Simulation summary

crystal & case & method & remark & result \\
\hline
bare, unpassivated (111) Cu2O & O atom (in CH3O3S; bonded to S, and to Cu of the surface) of reacted MeSO3H (split into CH3O3S (on Cu) and H (on O)), adsorbate coverage of 0.81 per nm² & PBEsol ΔSCF on r²SCAN+rVV10 geometries & its lab check passed, but had no case like this; another termination may be more stable; the surface is metastable, as it has a lower form; includes a rearrangement of the slab; other products may be lower & binding energy Eb of the oxygen 1s level with respect to the vacuum level of the surface without adsorbates (calibrated to one measured line) 537.15 eV; O 1s CLS relative to the substrate component 1.14 eV \\
bare monoclinic HfO2(001) & surface O atom (bonded to Hf, and to Cl of the adsorbate; 0.6 Å above the adsorbate-free surface's top heavy atom) beside reacted ClF3 (split into ClF (on O) and 2 × F (on Hf)), coverage 0.95 per nm² & HSE06 ΔSCF on r²SCAN+rVV10 geometries & its lab check passed, but had no case like this; the surface is metastable, as it has a lower form; other products may be lower & binding energy Eb of the oxygen 1s level with respect to the vacuum level of the surface without adsorbates (calibrated to one measured line) 538.47 eV; O 1s CLS relative to the substrate component 2.43 eV \\
bare Cu(111) slab & O atom (in C4O4W; bonded to C; one of 4 alike) of the adsorbed product of the step W(CO)5* → W(CO)4* + CO* (earlier: W(CO)6 dissociates at its bond to CO), adsorbate coverage of 1.14 per nm² & r²SCAN ΔSCF on r²SCAN+rVV10 geometries & its lab check passed, but had no case like this; the product may have lower forms & O 1s binding energy (referenced to the Fermi level, calibrated to one measured line) 531.59 eV \\
hydroxylated (001) surface of anatase TiO2 with 4.7 terminal OH groups per nm² & O atom (in CH3O3S; bonded to S; accepting an H bond from O) of reacted MeSO3H (split into CH3O3S (on Ti) and H (on O)), adsorbate coverage of 0.78 per nm² & HSE06 ΔSCF on r²SCAN+rVV10 geometries & its lab check passed, but had no case like this; the real surface's full reconstruction is left out; other products may be lower & binding energy Eb of the oxygen 1s level with respect to the vacuum level of the surface without adsorbates (calibrated to one measured line) 537.79 eV; O 1s CLS relative to the substrate component 2.03 eV \\
hydroxylated h-La2O3(0001) with 10.0 OH nm⁻² & surface O atom (bonded to 2 La, and to Zr of the adsorbate; 0.1 Å below the adsorbate-free surface's top heavy atom) beside the adsorbed product of the step O-H* + O-Zr(C5H5)(NMe2)2* → (O)2Zr(C5H5)(NMe2)* + HNMe2 (earlier: ZrCp(NMe2)3 binds at O-H and loses NMe2 as HNMe2), adsorbate coverage of 0.83 per nm² & r²SCAN ΔSCF on r²SCAN+rVV10 geometries & its lab check passed, but had no case like this; one of several forms of this termination; the surface is metastable, as it has a lower form; the product may have lower forms; a little less sure, as it converged slowly & binding energy Eb of the oxygen 1s level with respect to the vacuum level of the surface without adsorbates (calibrated to one measured line) 532.44 eV \\
amorphous SiO2 with 4.1 OH per nm² & surface O atom (bonded to Si, and to Ge of the adsorbate; 0.7 Å below the adsorbate-free surface's top heavy atom; one of 2 alike) beside the adsorbed product of the step O-H* + O-GeF3* → (O)2GeF2* + HF (earlier: GeF4 binds at O-H and loses F as HF), coverage 0.69 per nm² & PBEsol ΔSCF on r²SCAN+rVV10 geometries & its lab check passed, but had no case like this; one small patch, and a learned potential made the glass; the surface is metastable, as it has a lower form; the product may have lower forms & binding energy Eb of the oxygen 1s level with respect to the vacuum level of the surface without adsorbates (calibrated to one measured line) 538.56 eV; O 1s CLS relative to the substrate component 0.39 eV \\
hydroxylated α-Al2O3(0001), with 15.3 bridging OH per nm² & surface O atom (bonded to H and 2 Al, and to Al of the adsorbate; donating 2 H bonds to O; 0.1 Å above the adsorbate-free surface's top heavy atom) beside intact adsorbed AlH3(NEtMe2), coverage 0.73 per nm² & r²SCAN ΔSCF on r²SCAN+rVV10 geometries & its lab check passed, but had no case like this & binding energy Eb of the oxygen 1s level with respect to the vacuum level of the surface without adsorbates (calibrated to one measured line) 536.18 eV; O 1s CLS relative to the substrate component 1.94 eV; O 1s BE shift from the substrate line (initial-state part only) 1.49 eV; final-state (screening) contribution to the O 1s binding energy shift from the substrate line 0.45 eV \\
Si(110) surface with each outermost Si atom capped by one H atom & O atom (in HO4Ru; bonded to Ru, and to 2 Si of the surface) of reacted RuO4 (split into HO3Ru (with H from the slab, on Si) and O (on Si)), adsorbate coverage of 0.80 per nm² & r²SCAN ΔSCF on r²SCAN+rVV10 geometries & its lab check passed, but had no case like this; other products may be lower & binding energy Eb of the oxygen 1s level with respect to the vacuum level of the surface without adsorbates (calibrated to one measured line) 535.88 eV \\
amorphous Ta2O5 with 4.7 OH per nm² & surface O atom (bonded to 2 Ta, and to Ti of the adsorbate; 1.8 Å below the adsorbate-free surface's top heavy atom) beside the adsorbed product of the step O-Ti(OiPr)3* + H2O → O-Ti(OH)(OiPr)2* + iPrOH (earlier: Ti(OiPr)4 binds at O-H and loses OiPr as iPrOH), coverage 0.79 per nm² & PBEsol ΔSCF on r²SCAN+rVV10 geometries & its lab check passed, but had no case like this; one small patch, and a learned potential made the glass; the surface is metastable, as it has a lower form; the product may have lower forms & binding energy Eb of the oxygen 1s level with respect to the vacuum level of the surface without adsorbates (calibrated to one measured line) 534.96 eV; O 1s CLS relative to the substrate component -0.38 eV \\
bare Ge(100), with buckled dimers (p(2×2)) & O atom (in OH; bonded to H, and to Ge of the surface) of the adsorbed product of the step H2O → OH* + H* (H2O dissociates at a bond to H), coverage 0.78 per nm² & r²SCAN ΔSCF on r²SCAN+rVV10 geometries & the product may have lower forms & binding energy Eb of the oxygen 1s level with respect to the vacuum level of the surface without adsorbates (calibrated to one measured line) 536.07 eV \\
fluorinated wurtzite-phase ZnO(10-10) carrying 11.9 F/nm² & surface O atom (bonded to Zn, and to W of the adsorbate; 0.2 Å above the adsorbate-free surface's top heavy atom) beside reacted WF6 (split into F5W (on O and Zn) and F (on Zn)), adsorbate coverage of 0.75 per nm² & PBEsol ΔSCF on r²SCAN+rVV10 geometries & its lab check passed, but had no case like this; the surface is metastable, as it has a lower form; other products may be lower; less sure, as electrons probably drifted into a level that the hole pulls down & binding energy Eb of the oxygen 1s level with respect to the vacuum level of the surface without adsorbates (calibrated to one measured line) 538.55 eV; O 1s CLS relative to the substrate component 1.35 eV \\
(-111)-oriented monoclinic ZrO2 after surface hydroxylation (4.5 × 10¹⁴ OH/cm² in bridging sites) & O atom (bonded to C and Si; one of 3 alike) of intact adsorbed (3-aminopropyl)triethoxysilane, adsorbate coverage of 0.75 per nm² & r²SCAN ΔSCF on r²SCAN+rVV10 geometries & its lab check passed, but had no case like this; a bond of the surface opens & binding energy Eb of the oxygen 1s level with respect to the vacuum level of the surface without adsorbates (calibrated to one measured line) 537.62 eV; O 1s CLS relative to the substrate component 2.96 eV; O 1s BE shift from the substrate line (initial-state part only) 1.19 eV; final-state (screening) contribution to the O 1s binding energy shift from the substrate line 1.77 eV \\